DFT results

Task: estimate the LDA result for Al7As4Sb3 (R3, rhombohedral) (uniaxial strain ∥ [0001]: +2.4%).
Answer: electron effective mass 0.35 m_e

Q: What does PBEsol give for BaLuLiS2Te (Cmcm)?
A: The electron effective mass is 0.46 m_e.

Task: estimate the GLLB-SC result for thortveitite-type Zn2V2O7 (remark: doubtful: the cells may differ in a second way, such as a distortion that only some of them made, so their differences needn't come from the stated change).
Answer: electron effective mass 2.16 m_e

Task: estimate the LAK result for H4SnNCl3 (R3).
Answer: electron effective mass 0.83 m_e

Task: estimate the LDA result for LiNbCl6 (R-3).
Answer: electron effective mass 1.42 m_e

Task: estimate the rVV10 result for C6H5I2N (P212121, orthorhombic) (-1% equibiaxial strain in (010)) (remark: doubtful).
Answer: electron effective mass 2.24 m_e

Q: What does TM give for CsBaHgBi (F-43m, cubic) (same cell size and shape as RbBaHgBi)?
A: The electron effective mass is 0.16 m_e.

Task: estimate the TASK result for AgCd2SbSe4 (Cm) (remark: doubtful).
Answer: electron effective mass 0.49 m_e

Task: estimate the MGGAC result for Pb2HfZrO6 (P4/mmm, tetragonal) (same cell size and shape as Pb2HfTiO6).
Answer: electron effective mass 0.26 m_e

Q: What does TASK give for CsSrCO3F (P-6m2, hexagonal) (-1% equibiaxial strain in (11-20))?
A: The electron effective mass is 1.41 m_e.

Task: estimate the r2SCAN+rVV10+SOC result for C3H9ClPb (P21/m, monoclinic).
Answer: electron effective mass 0.67 m_e

Task: estimate the PBEsol result for In2Ge2O7 (C2/m, monoclinic) (9 GPa).
Answer: electron effective mass 0.26 m_e

Q: What does LDA give for layered hexagonal MgMoN2?
A: The electron effective mass is 0.60 m_e.

Q: What does LDA give for LiLuNiPb (F-43m, cubic) (under biaxial strain of +1.5% in the (001) plane, other dimensions fixed) (remark: doubtful: the gap is so narrow that the bands may be inverted)?
A: The electron effective mass is 0.63 m_e.

Q: What does PBEsol give for Ba3HfTi2O9 (Amm2, orthorhombic) (under biaxial strain of -2.25% in the (010) plane, other dimensions fixed)?
A: The electron effective mass is 1.35 m_e.

Task: estimate the PBEsol result for Ba3ZrTi2O9 (Amm2, orthorhombic) (-0.5% equibiaxial strain in (001)).
Answer: electron effective mass 0.62 m_e

Q: What does HSE06 give for Ba3CdO4 (Cmmm, orthorhombic)?
A: The electron effective mass is 0.35 m_e.

Q: What does PBEsol give for Zn5CdSnO8 (Immm, orthorhombic)?
A: The electron effective mass is 0.18 m_e.

Task: estimate the HSE06 result for Al4CO4 (Cmc21) (+2.25% shear strain between [010] and [100]).
Answer: electron effective mass 0.39 m_e

Task: estimate the PBEsol result for Cs2PdHg2Cl8 (C2/m, monoclinic) (same cell size and shape as Rb2PdHg2Cl8) (remark: doubtful).
Answer: electron effective mass 1.77 m_e

Q: What does r2SCAN give for Rb2AuRhF6 (Fm-3m, cubic) (same cell size and shape as Rb2AgRhF6)?
A: The electron effective mass is 0.70 m_e.

Task: estimate the PBEsol result for ZnSnN2 (Pna21, orthorhombic) (same cell size and shape as ZnGeN2).
Answer: electron effective mass 0.08 m_e

Task: estimate the r2SCAN result for Zr2Ti2S7Se (Cm, monoclinic) (remark: doubtful: the gap is so narrow that the bands may be inverted).
Answer: electron effective mass 0.49 m_e

Q: What does rMGGAC give for AgBSi4N4 (P-43m, cubic)?
A: The electron effective mass is 0.49 m_e.